First-principles data

- NiV2 [Fm-3m, cubic]: DFT (r2SCAN) lowest optical phonon at the zone centre (negative if imaginary) 222.5 cm⁻¹